Within DFT-PBEsol, AlNiRhMn (Pmmm) (in the unit cell of MnRhNiGa) is found to have a mean distance to the nearest neighbour of 2.544 Å and a mean distance from the Al site to its 12 nearest neighbours of 2.634 Å. Within r2SCAN+D3(BJ), MoWSe₄ (Pm) is found to have an energy relative to the P-6m2 order with 0% unlike pairs of -1.911 meV/atom.